{"formula": "CN-precovered Ir(111) (6.8 CN per nm²) with adsorbed OH", "case": "cell cross-section 1.03 nm^2", "xc": "r2SCAN+rVV10//rev-vdW-DF2", "remark": "the same calculation in rev-vdW-DF2 missed its lab check on clean surfaces; the layer rearranges into a higher form than its reference, and a lower one may exist; the search may have missed a lower arrangement of the layer", "ΔEf [H2O(g)/H2(g) reference] [eV]": 0.43, "ΔE_ads relative to the clean surface (positive = weaker adsorption) [eV]": 0.34}
{"formula": "NH2NH adsorbed at Ru(0001) with 3.1 nm⁻² of pre-adsorbed Me-amd", "case": "1.59 nm² cell, Me-amd: N,N'-dimethylacetamidinate", "xc": "rev-vdW-DF2", "remark": "this method missed its lab check on clean surfaces", "ΔEf [NH3(g)/H2(g) reference] [eV]": 0.94}